Computed values

Q: What does r2SCAN give for orthorhombic AlIn3As2P2 (Fmm2, #42) (remark: without LO-TO splitting)?
A: The highest zone-center phonon is 395 cm⁻¹.

Task: estimate the r2SCAN result for cubic SnZr3O (Pm-3m, #221) (remark: without LO-TO splitting).
Answer: highest zone-center phonon 445 cm⁻¹

Task: estimate the r²SCAN+D3(BJ) result for rhombohedral GePTe3 (R-3, #148) (+3% biaxial strain in (0001), no Poisson relaxation) (remark: doubtful: it relaxed to a cell whose proportions differ from the given one's by over 8%; without LO-TO splitting).
Answer: highest zone-center phonon 295 cm⁻¹

Q: What does r2SCAN give for orthorhombic BaSi6N8O (Imm2, #44) ((001) biaxial strain, ε = -3.6%) (remark: without LO-TO splitting)?
A: The highest zone-center phonon is 1250 cm⁻¹.

Task: estimate the PET-OMAD-S (machine-learned potential) result for orthorhombic Zn2CuAg (Pmm2, #25) (remark: without LO-TO splitting).
Answer: highest zone-center phonon 223 cm⁻¹

Task: estimate the rev-vdW-DF2 result for monoclinic GeSH2 (Cm, #8) (remark: without LO-TO splitting).
Answer: highest zone-center phonon 4251 cm⁻¹

Task: estimate the SOGGA result for tetragonal SnTa2 (I4/mmm, #139) (remark: without LO-TO splitting).
Answer: highest zone-center phonon 200 cm⁻¹

Task: estimate the PBEsol result for tetragonal Al2TiSi (I-4m2, #119) (remark: without LO-TO splitting).
Answer: highest zone-center phonon 371 cm⁻¹

Task: estimate the PBEsol result for orthorhombic Ni6CuNb (Cmmm, #65) (remark: without LO-TO splitting).
Answer: highest zone-center phonon 279 cm⁻¹

Task: estimate the rVV10 result for monoclinic N2SeS2O2 (C2/c, #15) (P = 2 GPa) (remark: without LO-TO splitting).
Answer: highest zone-center phonon 1118 cm⁻¹

Task: estimate the r2SCAN result for RbCaH2F (P4/mmm) (+0.8% uniaxial strain along [100]) (remark: without LO-TO splitting).
Answer: highest zone-center phonon 1151 cm⁻¹

Task: estimate the r2SCAN result for cubic TiCu3LiTe4 (P-43m, #215) ((111) biaxial strain, ε = +3%) (remark: without LO-TO splitting).
Answer: highest zone-center phonon 296 cm⁻¹

Task: estimate the HISS result for cubic PdCuHf2 (Fm-3m, #225) (remark: without LO-TO splitting).
Answer: highest zone-center phonon 137 cm⁻¹

Q: What does SevenNet-l3i5+D3(BJ) (machine-learned potential) give for Sr2Mg3O5 (Immm) (+1.6% uniaxial strain along [001]) (remark: without LO-TO splitting)?
A: The highest zone-center phonon is 575 cm⁻¹.

Q: What does PET-OMat-S (machine-learned potential) give for 211 MAX phase AlTa2C (remark: without LO-TO splitting)?
A: The highest zone-center phonon is 657 cm⁻¹.

Q: What does HISS give for tetragonal VGeO4 (I-4, #82) (uniaxial strain ε = -2% along [001]) (remark: without LO-TO splitting)?
A: The highest zone-center phonon is 1024 cm⁻¹.

Task: estimate the PBEsol result for trigonal GaZn2Sc3 (P-3m1, #164) ((0001) biaxial strain, ε = -0.8%) (remark: without LO-TO splitting).
Answer: highest zone-center phonon 244 cm⁻¹

Task: estimate the HSE12 result for orthorhombic NiRhWV (Pmmm, #47) (remark: without LO-TO splitting).
Answer: highest zone-center phonon 281 cm⁻¹

Q: What does SevenNet-l3i5 (machine-learned potential) give for TiCuAl4 (Amm2) (remark: without LO-TO splitting)?
A: The highest zone-center phonon is 331 cm⁻¹.

Task: estimate the r2SCAN result for HfGe3O8 (Pm) (remark: without LO-TO splitting).
Answer: highest zone-center phonon 903 cm⁻¹

Task: estimate the HSE06 result for monoclinic AlZnAgS3 (Cm, #8) (remark: without LO-TO splitting).
Answer: highest zone-center phonon 480 cm⁻¹

Task: estimate the HSE06 result for rhombohedral Ga4In3P6As (R3m, #160) (+3% biaxial strain in (0001), no Poisson relaxation) (remark: without LO-TO splitting).
Answer: highest zone-center phonon 369 cm⁻¹

Task: estimate the PET-MAD-S 1.6 (machine-learned potential) result for GePb2Si2C4Sn (P1) (-1% uniaxial strain along [001]) (remark: without LO-TO splitting).
Answer: highest zone-center phonon 737 cm⁻¹

Q: What does rVV10 give for trigonal TiNbSSe3 (P3m1, #156) (remark: without LO-TO splitting)?
A: The highest zone-center phonon is 337 cm⁻¹.